Computed values

- C15 ZrFe2 (#227): r2SCAN meta-GGA (remark: without LO-TO splitting) highest Γ-point phonon frequency 329 cm-1